Computed values

When the potassium selenide K2Se5 in C2/m is calculated with DFT-r2SCAN, the orientationally averaged effective hole mass (harmonic average) is 0.467 m_e.
We ran DFT-r2SCAN on the gallium yttrium nitride GaY2N3 in Amm2 and found that its orientationally averaged effective hole mass (harmonic average) is 0.308 m_e.
We ran DFT-PBEsol on Al6SbAs5 in R3 and found that its orientationally averaged effective hole mass (harmonic average) is 0.272 m_e, its shear modulus (VRH average) is 35.86 GPa, its VRH Young's modulus is 91.51 GPa, its elastic stiffness c11 is 121.0 GPa and its elastic stiffness c12 is 47.44 GPa.
When cinnabar-type HgO (-0.75% biaxial strain in the (10-10) plane) is calculated with vdW-DF-C09 (remark: doubtful), the orientationally averaged effective hole mass (harmonic average) is 1.012 m_e.
We ran WC on Mg3SSe2 in Immm (remark: doubtful) and found that its orientationally averaged effective hole mass (harmonic average) is 0.721 m_e.
We ran DFT-PBEsol on the calcium zinc oxide CaZnO2 in Pmmn (-1.2% biaxial strain in the (001) plane) (remark: doubtful) and found that its orientationally averaged effective hole mass (harmonic average) is 0.857 m_e.
We ran DFT-PBEsol on BaSrScSbO6 in R3 (remark: doubtful) and found that its orientationally averaged effective hole mass (harmonic average) is 2.152 m_e.
When ordered GeSe0.25Te0.75 in Pm is calculated with rev-vdW-DF2, the orientationally averaged effective hole mass (harmonic average) is 0.144 m_e.
When CdZn6Se7 in R3m is calculated with r²SCAN+D3(BJ), the orientationally averaged effective hole mass (harmonic average) is 0.446 m_e.
When NaAl2S3I in Cm (on the lattice of AgAl2S3I) is calculated with DFT (LDA) (remark: doubtful), the orientationally averaged effective hole mass (harmonic average) is 0.751 m_e.
When the magnesium zinc molybdenum oxide MgZnMo2O8 in P2 (+0.75% shear strain between [010] and [001]) is calculated with AM05 (remark: doubtful: the differences between the cells may be largely numerical noise or rounding), the orientationally averaged effective hole mass (harmonic average) is 2.265 m_e.
When the cesium indium hydride Cs2InH5 in P4/mmm is calculated with DFT-PBEsol, the orientationally averaged effective hole mass (harmonic average) is 0.689 m_e, the shear modulus (VRH average) is 12.64 GPa, the VRH Young's modulus is 30.42 GPa, the elastic stiffness c11 is 34.51 GPa and the elastic stiffness c12 is 0.29 GPa.
We ran rVV10 on C3H8ClNO4 in P21/c (at 3 GPa) (remark: doubtful: two programs disagree under rVV10) and found that its orientationally averaged effective hole mass (harmonic average) is 4.467 m_e.
When C10H10O4S2 in P-1 (at 8 GPa) is calculated with r²SCAN+D3(BJ), the orientationally averaged effective hole mass (harmonic average) is 0.983 m_e.
When GePtS3Se in Pm is calculated with SCAN+rVV10, the orientationally averaged effective hole mass (harmonic average) is 0.907 m_e.
When Kr in Fm-3m is calculated with r²SCAN+D4 (remark: doubtful), the orientationally averaged effective hole mass (harmonic average) is 2.111 m_e.